{"compound": "Mo(CH2CHCCH2)(ads) on Mo(110)", "method": "r2SCAN+rVV10//rev-vdW-DF2", "remark": "the same calculation in rev-vdW-DF2 missed its lab check; a bond is so stretched that an adsorbate may be little more than its pieces; some starts fell apart, so it may be short-lived", "ΔEf (vs. Mo(s), CH4(g), H2(g)) [eV]": 3.83}
{"compound": "SiClF adsorbed on Si-terminated MnP-type RhSi(011) (axes b < a < c)", "method": "optB88-vdW//rev-vdW-DF2", "remark": "the same calculation in rev-vdW-DF2 missed its lab check", "formation energy ΔEf with respect to gaseous HF, SiH4, HCl and H2 [eV]": -3.26}
{"compound": "an O vacancy near the interface of amorphous Al2O3 on β-Ga2O3(-201)", "system": "0.7 Å into the amorphous Al2O3 from interface 2, at a site bonded to 2 Al + 2 Ga, Fermi level at the VBM of β-Ga2O3, against O2 molecules", "method": "hybrid DFT (HSE06)", "remark": "one site in one model; not checked against measurements", "defect formation energy E_f for q = +1 [eV]": 1.77, "defect formation energy E_f for q = 0 [eV]": 5.45}
{"compound": "H interstitial near the amorphous HfO2/amorphous In3GaZn2O8 interface", "system": "within amorphous In3GaZn2O8, 7.0 Å off interface 2, attached to 1 O in charge state q = +1, to 2 In in charge state q = -1, electron chemical potential at the VBM of a-In3GaZn2O8, H2 molecules as reference", "method": "hybrid DFT (HSE06)", "remark": "one site in one model; not checked against measurements", "defect formation energy E_f for q = +1 [eV]": -2.90}
{"compound": "N occupying the oxygen site in amorphous 4:2:3 In-Ga-Zn oxide", "system": "where the host O had bonds of 2.08 Å to Zn and 2.11, 2.18 and 2.21 Å to In, Fermi level at the bottom of the conduction band, with respect to 1/2 N2 and 1/2 O2", "method": "HSE06 (relaxed in HSE06)", "remark": "a learned potential made the glass; not checked against measurements, and a related check on crystals missed; one site in one model", "E^f (q = +1) [eV]": 5.81, "E^f (q = 0) [eV]": 4.96, "E^f (q = -1) [eV]": 4.26}
{"compound": "NH2(ads) on NH-precovered Ru(0001) with a NH areal density of 5.9 × 10^14 cm⁻²", "system": "surface cell area 1.02 nm²", "method": "optB88-vdW//rev-vdW-DF2", "remark": "the same calculation in rev-vdW-DF2 missed its lab check on clean surfaces; the layer rearranges into a lower form than its reference", "E_f (vs. NH3(g), H2(g)) [eV]": -0.55, "change in adsorbate binding energy from the clean surface (positive = weakened, negative = strengthened) [eV]": 0.18}
{"compound": "CCHC(ads) on Ir(111)", "method": "r2SCAN+rVV10//rev-vdW-DF2", "remark": "the same calculation in rev-vdW-DF2 missed its lab check", "E_f (vs. CH4(g), H2(g)) [eV]": 4.07}
{"compound": "atomic H adsorbed on Al/Rh-terminated RhAl(110)", "method": "RPBE//rev-vdW-DF2", "remark": "the same calculation in rev-vdW-DF2 missed its lab check", "ΔEf (vs. H2(g)) [eV]": -0.37}
{"compound": "W(CH3NCH2)(ads) on W(110)", "method": "r2SCAN+rVV10//rev-vdW-DF2", "remark": "the same calculation in rev-vdW-DF2 missed its lab check", "formation energy referenced to solid W and gas-phase CH4, NH3 and H2 [eV]": 2.04}
{"compound": "O_i defect in amorphous In-Ga oxide, cation ratio In:Ga = 1:5", "system": "site relaxing to a peroxide at q = 0, d(O–Ga) = 1.99, 2.07 Å on the first O and 1.88, 2.34 Å on the second, EF = E_CBM, μ_O = ½E(O2)", "method": "DD-PBE0", "remark": "a learned potential made the glass; not checked against measurements, and a related check on crystals missed; a single hole may be bound too weakly; one site in one model; a lower form of another sort isn't counted", "E^f (q = -1) [eV]": -1.15}
{"compound": "SiHF on the Si/Ti-terminated C54 TiSi2(131) surface (a < b < c setting)", "method": "optB88-vdW//rev-vdW-DF2", "remark": "the same calculation in rev-vdW-DF2 missed its lab check; some starts fell apart, so it may be short-lived", "ΔEf (vs. HF(g), SiH4(g), H2(g)) [eV]": -2.28}
{"compound": "Rh(acac)2 adsorbed on Rh(211)", "system": "acac: acetylacetonate", "method": "r2SCAN+rVV10//rev-vdW-DF2", "remark": "the same calculation in rev-vdW-DF2 missed its lab check; the slab's lower magnetic state isn't used", "formation energy referenced to solid Rh and gas-phase CH4, H2O and H2 [eV]": 8.64}